DFT results

When NbMoRu2Co2 (P-6m2) (1 + 1 superlattice) is calculated with WC (remark: doubtful: the average over energy may be far from the value at the Fermi level itself, and can even change the other way), the density of states within about 0.4 eV of the Fermi energy is 0.708 states/eV per atom.
We ran rMS-RPBEl on Si4 Ta1 V1 (P4/nmm, #129) (2 + 2 superlattice) and found that its density of states within about 0.4 eV of the Fermi energy is 0.360 states/eV per atom.